HfZr₂GeC₄ (space group #156) by PBEsol => softest optical mode frequency at q = 0 (negative if unstable) 51.48 cm⁻¹